Calculated properties

Q: What does r²SCAN give for a tantalum interstitial defect (Ta(i)) in monoclinic zirconia?
A: The tantalum Bader net charge at a total defect charge of -1 is 1.32 e.